formula, symmetry, system, method, V/N [Å^3/atom]
iridium diboride, Pmmn, pressurized to 5 GPa, PET-OMat-S (machine-learned potential), 9.4